DFT results

Sc$_2$SeTe (space group P$\bar{6}$m2, No. 187) was studied in r2SCAN meta-GGA, where its in-plane ρλ product equals 27.00 10⁻¹⁶ Ω m² and its ρλ along the c-axis equals 18.89 10⁻¹⁶ Ω m².
platinum (uniaxial [001] strain of +3%) was studied in r2SCAN meta-GGA, where its in-plane ρλ product equals 3.649 10⁻¹⁶ Ω m², its ρλ along the c-axis equals 3.734 10⁻¹⁶ Ω m², its strain-induced change in total energy equals 5.926 meV atom⁻¹ and its axial stress under uniaxial loading (tensile positive) equals 4.461 GPa.
Within GGA-PBEsol, AuBaSn (space group P6$_3$/mmc, No. 194) is found to have an in-plane ρλ product of 11.63 10⁻¹⁶ Ω m², a ρλ along the c-axis of 41.20 10⁻¹⁶ Ω m², a Poisson's ratio from the Hill-averaged bulk and shear moduli of 0.343, a longitudinal wave velocity of the polycrystalline aggregate of 2.922 km/s, a transverse acoustic velocity v$_T$ in polycrystalline form of 1.429 km/s and an elastic Debye temperature θ$_D$ of 152.4 K.
Within GGA-PBEsol, BaCo$_2$GeP (space group I4mm, No. 107) is found to have an in-plane ρλ product of 14.99 10⁻¹⁶ Ω m², a ρλ along the c-axis of 25.05 10⁻¹⁶ Ω m², a Poisson's ratio from the Hill-averaged bulk and shear moduli of 0.246, a longitudinal wave velocity of the polycrystalline aggregate of 4.878 km/s, a transverse acoustic velocity v$_T$ in polycrystalline form of 2.833 km/s and an elastic Debye temperature θ$_D$ of 357.1 K.
Within vdW-DF-cx, CsCl-type ruthenium aluminide (uniaxial [111] strain of -1.5%) is found to have an in-plane ρλ product of 5.556 10⁻¹⁶ Ω m², a ρλ along the c-axis of 5.478 10⁻¹⁶ Ω m², a strain-induced change in total energy of 3.343 meV atom⁻¹ and an axial stress under uniaxial loading (tensile positive) of -5.493 GPa.
Pt$_2$RhSc (space group P4/mmm, No. 123) (fixed ScRhAu$_2$ cell) was studied in r2SCAN meta-GGA, where its in-plane ρλ product equals 7.985 10⁻¹⁶ Ω m² and its ρλ along the c-axis equals 7.833 10⁻¹⁶ Ω m².
Nb2PtPd (space group P4/mmm) was studied in GGA-PBEsol, where its in-plane ρλ product equals 7.777 10⁻¹⁶ Ω m², its ρλ along the c-axis equals 8.155 10⁻¹⁶ Ω m² and its Poisson's ratio from the Hill-averaged bulk and shear moduli equals 0.304.
Within r2SCAN meta-GGA, InS$_2$Ta (space group P$\bar{6}$m2, No. 187) (uniaxial [0001] strain of -1.2%) is found to have an in-plane ρλ product of 19.08 10⁻¹⁶ Ω m², a ρλ along the c-axis of 39.05 10⁻¹⁶ Ω m², a strain-induced change in total energy of 1.275 meV atom⁻¹ and an axial stress under uniaxial loading (tensile positive) of -1.707 GPa.